Simulation summary

GGA-PBE run on MoTiN2 (P-3m1) finished: density of states within about 0.4 eV of the Fermi level = 0.499 states/eV per atom, spin polarisation near the Fermi level = -1.47 %, largest spin moment on one atom = 0.286 μB, energy relative to the P63/mmc order = 6.066 meV/atom